Simulation summary

diamond cubic elemental silicon, Se–vacancy pair, charge +1, spin 1/2, about Cs symmetry, nucleus: Si with 3 Si at 2.36 to 2.48 Å, 3.68 Å from the atom with the most spin, mean of 2 alike by DD-PBE0 on HSE06 geometries (remark: the isotropic part lacks core polarization) => isotropic hyperfine constant a(²⁹Si) -37.2 MHz, ²⁹Si anisotropic hyperfine parameter b (with A∥ = a + 2b) -2.47 MHz